Q: What does r2SCAN+D3(BJ) give for a two-dimensional crystal of HfTeSe₄ (#10) (4-layer slab)?
A: The theoretical Eg is 1.07 eV.

Task: estimate the DFT-HSE06 result for the Pt₃Zn₂(0001) surface (#166) (10.6 Å thick).
Answer: theoretical Eg 0.00 eV